DD-PBE0 on HSE06 geometries predicts that the Fe-Li pair ($\mathrm{Fe_{Ga}}$–$\mathrm{Li_{i}}$) in gallium mononitride (GaN) (charge 0, spin 2, about Cs symmetry, nucleus: Ga with 4 N at 1.91 to 1.97 Å, 3.19 Å from the atom with the most spin) has an e²qQ/h for ⁶⁹Ga of -7.46 MHz and a N↑ − N↓ in the atom's Voronoi cell of 0.007 electrons.
HSE06 hybrid DFT predicts that the Ga-vacancy pair ($\mathrm{Ga_{Mg}}$–$\mathrm{V_{Mg}}$) in magnesium monoxide (MgO) (charge +1, spin 1, about C2v symmetry, nucleus: Ga with 6 O at 1.97 to 2.10 Å, part of the defect, 3.57 Å from the atom with the most spin) has an e²qQ/h for ⁶⁹Ga of -6.98 MHz, an asymmetry parameter η of 0.20, a N↑ − N↓ in the atom's Voronoi cell of -0.001 electrons and a l = 1 component of the spin population in the atom's PAW sphere of -0.001 electrons.
r2SCAN on HSE06 geometries predicts that the Li-N pair ($\mathrm{Li_{Ga}}$–$\mathrm{N_{O}}$) in β-gallia (charge +1, spin 1, on the Ga site with 4 O at a mean 1.84 Å and the O site with 3 Ga at a mean 1.91 Å, about C1 symmetry, nucleus: Ga with 5 O at 1.92 to 2.04 Å and 1 N at 2.20 Å, 2.2 Å from the atom with the most spin) (remark: the sign means little, as η is near 1) has an e²qQ/h for ⁶⁹Ga of 16.2 MHz.
HSE06 hybrid DFT gives the Al-Ga pair ($\mathrm{Al_{Hf}}$–$\mathrm{Ga_{Hf}}$) in hafnium zirconate (HfZrO$_{4}$) in Pc, #7 (polar orthorhombic phase, Hf and Zr in alternate (001) planes, charge -1, spin 1/2, about C1 symmetry, nucleus: Ga with 4 O at 1.90 to 1.96 Å, part of the defect, 2.76 Å from the atom with the most spin) (remark: this charge is never the stable one) an e²qQ/h for ⁶⁹Ga of 23.8 MHz, an asymmetry parameter η of 0.23, a N↑ − N↓ in the atom's Voronoi cell of -0.001 electrons, an atomic s spin population ρ$_{s}$ (PAW sphere) of -0.001 electrons and a l = 1 component of the spin population in the atom's PAW sphere of -0.001 electrons.
DD-PBE0 on HSE06 geometries gives Ga on Si's site next to Sc on Si's site in 4H-SiC in P63mc (4H polytype, charge -1, spin 1/2, on the hexagonal site of Si and the quasi-cubic site of Si, about Cs symmetry, nucleus: Ga with 4 C at 1.98 to 2.00 Å, part of the defect, 2.0 Å from the atom with the most spin) an e²qQ/h for ⁶⁹Ga of 15.9 MHz and a N↑ − N↓ in the atom's Voronoi cell of 0.004 electrons.